Computed values

Task: estimate the DFT-PBEsol result for Fe (elemental iron) in Im-3m (shear plane (123), shear direction [-1-11], remaining stresses zero).
Answer: d(Fe–Fe) (most elongated Fe–Fe bond, shear strain γ = 0%) 2.788 Å, d(Fe–Fe) (most elongated Fe–Fe bond, shear strain γ = 1.4%) 2.809 Å, d(Fe–Fe) (most elongated Fe–Fe bond, shear strain γ = 3.5%) 2.842 Å, d(Fe–Fe) (most elongated Fe–Fe bond, shear strain γ = 7%) 2.900 Å, d(Fe–Fe) (most elongated Fe–Fe bond, shear strain γ = 10.5%) 2.960 Å and d(Fe–Fe) (most elongated Fe–Fe bond, shear strain γ = 14%) 3.023 Å